DFT results

The (100) surface of ReCoB [Pnma] (5.6 Å film) was studied in DFT-r2SCAN, where its computed electronic band gap equals 0.00 eV. Within DFT (LDA), the D019 Ni₃Sn (0001) surface (4.2 Å film) is found to have an electronic density of states near the Fermi level (within about 0.2 eV) of 1.387 states/eV per atom. Within DFT-PBE, the cobalt monoaluminide (101̄0) surface [P6₃/mmc] (7.0 Å film) (remark: doubtful: the cells may differ in a second way, such as a distortion that only some of them made, so their differences needn't come from the stated change) is found to have a net magnetization of 0.26 μB per atom. Within DFT-r2SCAN, the Ge₂SiC (112̄0) surface [P3m1] (3.5 Å film) (remark: doubtful: it includes the strain energy of another functional's geometry) is found to have a γ_surf of 0.42 J m-2. Within PBE+D3(BJ), an arsenic atom occupying a sulfur lattice site in orthorhombic silicon(IV) sulfide [Ibam] (1 in 24) is found to have a total magnetic moment per cell of 1.001 μ_B and a maximum local spin moment of 0.339 μ_B. the PdNi₅ (001) surface [P2/m] (18.3 Å film) was studied in DFT-PBEsol, where its net magnetization equals 0.62 μB per atom. antifluorite Li2Se [Fm-3m] was studied in MS2, where its computed electronic band gap equals 3.42 eV. Within RPBE, the NbVO₅ (010) surface [Cm] (9.3 Å film) (remark: doubtful: it includes the strain energy of another functional's geometry) is found to have a γ_surf of 0.44 J m-2. Within DFT-PBE, the epsilon-tantalum(III) nitride (101̄0) surface [P6̄2m] (6.0 Å film) is found to have a γ_surf of 3.26 J m-2. A 2D sheet of 6R-lead diiodide (1 layer) was studied in rev-vdW-DF2, where its E_vac − E_CBM equals 3.96 eV. Within DFT (LDA), ordered Sn₁.₅Ge₀.₅C [P3m1] is found to have an electronic density of states near the Fermi level (within about 0.4 eV) of 0.194 states/eV per atom. TiFeO₃ [R32] was studied in DFT-PBE, where its E_form equals -2.19 eV/atom. Measurements on TiFeO3 (R-3) find a formation enthalpy of -1246.4 kJ/mol, or -2.5836 eV/atom (298 K).